Calculated properties

Si0.5Ge0.5(100)-(2×1), with one H on each dimer atom, C atom (in C2H5; bonded to 3 H and C) of reacted AlEt3 (split into C4H10Al (on Ge) and C2H5 (on Si)), coverage 0.82 per nm² / r²SCAN ΔSCF on r²SCAN+rVV10 geometries (remark: its lab check passed, but had no case like this; one random arrangement of the alloy; other products may be lower) / C 1s core ionization energy (relative to the vacuum level of the surface with no adsorbate, calibrated using one experimental peak) 289.98 eV
Si(100)-(2×1) with every dimer capped by one OH and one H, the OH groups aligned on one side of the row, C atom (in a molecule with no bond to the surface; bonded to H, O and 2 C) of intact adsorbed iPrOH, θ = 0.85 nm⁻² / PBEsol ΔSCF on r²SCAN+rVV10 geometries / C 1s core ionization energy (relative to the vacuum level of the surface with no adsorbate, calibrated using one experimental peak) 290.94 eV
bare Mo(110), C atom (bonded to 3 H and C; one of 2 alike) of intact adsorbed tricarbonyl(2,3-dimethylbutadiene)ruthenium, coverage 0.89 per nm² / r²SCAN ΔSCF on r²SCAN+rVV10 geometries (remark: its lab check passed, but had no case like this; at best metastable, as a reacted form is lower; a charge-transfer final state, so the main line may lie higher) / Fermi-referenced C 1s XPS binding energy calibrated to a single measured peak 285.08 eV
uncovered (110) face of tungsten, C atom (bonded to H and 2 C, and to W of the surface; one of 3 alike) of intact adsorbed aniline, θ = 0.88 nm⁻² / RPBE ΔSCF on r²SCAN+rVV10 geometries (remark: its lab check passed, but had no case like this) / Fermi-referenced C 1s XPS binding energy calibrated to a single measured peak 284.21 eV
clean C54-TiSi$_2$(001) slab, C atom (bonded to H, C and S, and to Si of the surface; one of 2 alike) of intact adsorbed thiophene, θ = 0.64 nm⁻² / RPBE ΔSCF on r²SCAN+rVV10 geometries (remark: its lab check passed, but had no case like this; the thin slab distorts; the surface is metastable, as it has a lower form) / Fermi-referenced C 1s XPS binding energy calibrated to a single measured peak 284.68 eV
pristine NiAl(110), C atom (bonded to 2 C and N) of intact adsorbed aniline, θ = 1.08 nm⁻² / r²SCAN ΔSCF on r²SCAN+rVV10 geometries (remark: its lab check passed, but had no case like this) / Fermi-referenced C 1s XPS binding energy calibrated to a single measured peak 285.87 eV
uncovered (111) face of iridium, C atom (in C14H17Ru; bonded to 3 H and C; 4.9 Å above the adsorbate-free surface's top heavy atom) of reacted Ru(EtCp)2 (split into C14H17Ru (on Ir) and H (on Ir)), θ = 0.98 nm⁻² / PBEsol ΔSCF on r²SCAN+rVV10 geometries (remark: its lab check passed, but had no case like this; other products may be lower; the hole is probably overscreened in this small cell; a charge-transfer final state, so the main line may lie higher) / Fermi-referenced C 1s XPS binding energy calibrated to a single measured peak 285.33 eV
bare Rh(111), C atom (in C2H6ClSi; bonded to 3 H and Si; one of 2 alike) of reacted SiMe2Cl2 (split into C2H6ClSi (on Rh) and Cl (on Rh)), coverage 1.01 per nm² / PBEsol ΔSCF on r²SCAN+rVV10 geometries (remark: its lab check passed, but had no case like this; other products may be lower) / Fermi-referenced C 1s XPS binding energy calibrated to a single measured peak 283.55 eV